{"compound": "Mo", "space_group": "Im3̄m", "system": "Mo-site Re impurity at the mixed dislocation (b = 1/2⟨111⟩, character angle 71°), b = 1/2⟨111⟩, line direction ⟨111⟩, slip plane (110), defect spacing of 8.1 Å along the line", "method": "DFT (PBEsol)", "nearest-neighbor distance of Re at the dislocation core [Å]": 2.45, "Löwdin atomic charge of Re at the dislocation core [e]": 0.15, "distance of the lowest-energy site from the dislocation core centre [Å]": 1.2, "percentage excess in Voronoi volume at its preferred site in the pristine core [%]": -3.4}
{"compound": "thermal ALD of Rh on Rh(211) from RhCp(CO)2, then O3, then H2", "system": "doses: 10 Pa for 2 s then 100 Pa for 10 s then 100 Pa for 10 s, with 5 s purges", "method": "a mean-field microkinetic model on r²SCAN+rVV10//rev-vdW-DF2 (worse than guessing on published processes)", "remark": "this model missed its lab check; every site acts as a step edge in the model; the precursor already loosens a ligand as it lands; the model has no sink for the precursor's carbon, so any that stays limits growth; saturation is unsure, as dense layers rebuild the surface; the slab's lower magnetic state isn't used; self-limited growth", "net growth per cycle (GPC) of Rh at 200 °C [atoms/nm²]": 1.7, "net growth per cycle (GPC) of Rh at 300 °C [atoms/nm²]": 3.8, "net growth per cycle (GPC) of Rh at 400 °C [atoms/nm²]": 3.7}
{"compound": "non-crystalline In–Ga–Zn oxide with [In]:[Ga]:[Zn] = 1:3:2", "system": "O atom (bonded to 1 In, 1 Ga and 2 Zn; 3.81 Å from the defect) at an O vacancy (charge 0; the missing O was bonded to 1 Ga and 3 Zn; nearest metals Zn at 1.2 Å, Ga at 1.4 Å, Zn at 3.0 Å, Zn at 3.2 Å and Ga at 3.2 Å)", "method": "LAK on r²SCAN geometries", "remark": "such values missed their lab check; a learned potential made the glass; includes a lasting rearrangement of the glass", "¹⁷O QCC (C_Q) [MHz]": -1.82}
{"compound": "HfZrO4", "space_group": "Pc", "system": "C on O's site next to Ga on Hf's site, polar orthorhombic phase, Hf and Zr in alternate (001) planes, charge +1, at a 4-fold site of O, C1 symmetry, atom: the defect's C, with 2 O, 1 Ga and 2 Zr as neighbours", "method": "DFT (r2SCAN)", "highest local vibrational mode (LVM) frequency with only this atom allowed to move [cm-1]": 836, "second-highest vibrational wavenumber from the single-atom partial Hessian (all other atoms frozen) [cm-1]": 685, "Einstein-oscillator wavenumber ν̃_E for one atom vibrating along its axis of smallest force constant in an otherwise rigid lattice [cm-1]": 589}
{"compound": "non-crystalline In–Ga–Zn oxide with [In]:[Ga]:[Zn] = 5:1:3", "system": "O atom (bonded to 2 In and 2 Zn; 3.07 Å from the defect) at interstitial H (charge +1; as a hydroxyl; nearest metals In at 2.5 Å, In at 2.6 Å, Zn at 2.6 Å, In at 2.7 Å and Zn at 2.7 Å)", "method": "DFT (r2SCAN)", "remark": "such values missed their lab check; a learned potential made the glass", "¹⁷O QCC (C_Q) [MHz]": -2.32, "EFG tensor asymmetry": 0.81}
{"compound": "gas-phase DEA to GeH₃(hmds) forming GeH₃⁻ + hmds", "system": "hmds: bis(trimethylsilyl)amido", "method": "B2GP-PLYP-D3(BJ)//ωB97X-D3(BJ)", "remark": "not checked against measurements", "0 K thermochemical limit for the reaction [eV]": 2.41}
{"compound": "clean AlN(101̄0)", "system": "band of the antisymmetric N-C stretch of CH3 bonded to N (the highest in wavenumber of 3 such; one mode per cell) at the reacting site after the step Hf(NMe2)4 → Hf(NMe2)3* + NMe2*, lateral cell size 0.9 nm²", "method": "rev-vdW-DF2", "remark": "the product may have lower forms", "harmonic normal-mode frequency [cm-1]": 1155}
{"compound": "amorphous In-Zn oxide (In:Zn = 1:3)", "system": "In atom (bonded to 6 O; 3.52 Å from the defect) at interstitial H (charge -1; as H on metal; nearest metals Zn at 1.6 Å, In at 1.9 Å, Zn at 2.7 Å, Zn at 3.0 Å and Zn at 3.1 Å)", "method": "HSE06 on r²SCAN geometries", "remark": "such values missed their lab check, which had only other elements; a learned potential made the glass; usually not the lowest form at this charge; the sign means little, as η is near 1", "C_Q (e²qQ/h) of ¹¹⁵In [MHz]": -358}
{"compound": "WSi₂", "space_group": "I4/mmm", "system": "C11b-type structure, tensile axis [111], uniaxial stress state", "method": "DFT (r2SCAN)", "remark": "past the first instability in r2SCAN", "energy relative to the unstrained structure at 19.7% tensile strain [meV atom⁻¹]": 483.9, "energy relative to the unstrained structure at 20% tensile strain [meV atom⁻¹]": 493.8}
{"compound": "second reaction intermediate of aqueous-phase cleavage of Si(GeH₃)(OH)₂-GeH₃, a SiGe cluster model, at the Si-Ge bond by the F⁻ anion", "system": "1 further explicit water, etchant at 1 mol/L, associative path; at this point: with the bond broken and a new group on the center", "method": "ωB97M-V/SMD//B3LYP-D4", "IAO atomic charge at the Si centre [e]": 1.63, "IAO atomic charge on the departing Ge atom [e]": -0.37, "Wiberg bond order of the new Si–F bond": 0.61}
{"compound": "TiSi₂", "space_group": "Cmcm", "system": "neutral Si vacancy", "method": "RPBE on r²SCAN geometries", "remark": "not checked against measurements", "E_f (bulk Si reference) [eV]": 0.69}
{"compound": "bare α-Al2O3(0001)", "system": "band of the antisymmetric C-H stretch of CH3 bonded to Si (mixed with the antisymmetric C-H stretch of CH3 bonded to N; 4 modes per cell) at the reacting site after the step SiMe2(NMe2)2 → SiMe2(NMe2)* + NMe2*, 1.4 nm² cell", "method": "r²SCAN+rVV10", "remark": "such values missed their lab check in r2SCAN+rVV10; other bonds also changed, which the equation doesn't show; the product may have lower forms", "ω_harm (intensity-weighted mean) [cm-1]": 3087, "Morse estimate of the anharmonic vibrational wave number [cm-1]": 2959, "ω_harm (D in place of H) [cm-1]": 2282}